NbW3S8, nanosheet by GFN1-xTB (tight binding) → mean density of states in a window of roughly ±0.2 eV centred on E_F 0.505 states/eV per atom
IrRh (Pmmm), -1.5% uniaxial deformation along [001], cell otherwise fixed by LAK → mean density of states in a window of roughly ±0.2 eV centred on E_F 1.048 states/eV per atom
MnFeCo3Ni3 (P-4m2), +1.2% biaxial strain in the (001) plane by LDA → mean density of states in a window of roughly ±0.2 eV centred on E_F 1.266 states/eV per atom, spin polarisation of the electronic states near the Fermi level 14.80 %, largest local spin magnetic moment μ_spin 2.433 μ_B
CaF2-type CoSi2, (001) plane strained biaxially by -1% by LDA → mean density of states in a window of roughly ±0.2 eV centred on E_F 0.329 states/eV per atom, average Fermi velocity 7.676 10⁵ m/s, elastic strain energy 1.844 meV/atom, mean in-plane stress σ_∥ (positive = tensile) -2.423 GPa
CoPdB (Ima2) by PBE → mean density of states in a window of roughly ±0.2 eV centred on E_F 0.945 states/eV per atom, spin polarisation of the electronic states near the Fermi level -44.75 %, largest local spin magnetic moment μ_spin 0.775 μ_B
In2CO (R-3m), uniaxial [0001] strain of -2.4% by PBE → mean density of states in a window of roughly ±0.2 eV centred on E_F 0.186 states/eV per atom, average Fermi velocity 4.732 10⁵ m/s, elastic strain energy 4.935 meV/atom, uniaxial stress (tension positive) -4.623 GPa
ordered Au2Sn0.5Si0.5Sb2 (Amm2) by r2SCAN+rVV10 (remark: doubtful) → mean density of states in a window of roughly ±0.2 eV centred on E_F 0.478 states/eV per atom
In3GaSb4 (P3m1) by TPSS (remark: doubtful) → mean density of states in a window of roughly ±0.2 eV centred on E_F 0.026 states/eV per atom
ZrSnS2Se2, nanosheet, biaxial strain ε_∥ = +1.2% by WC → mean density of states in a window of roughly ±0.2 eV centred on E_F 0.170 states/eV per atom
L21 FeCo2Si, (001) plane strained biaxially by +0.5% by PBE (remark: doubtful) → mean density of states in a window of roughly ±0.2 eV centred on E_F 0.750 states/eV per atom, spin polarisation of the electronic states near the Fermi level -52.43 %
Co2PdSi6 (Immm) by r2SCAN → mean density of states in a window of roughly ±0.2 eV centred on E_F 0.271 states/eV per atom
Mn3Fe3Sn2N2 (P-4m2), (100) plane strained biaxially by +0.8% by PBEsol → mean density of states in a window of roughly ±0.2 eV centred on E_F 0.834 states/eV per atom, spin polarisation of the electronic states near the Fermi level -8.38 %, largest local spin magnetic moment μ_spin 2.361 μ_B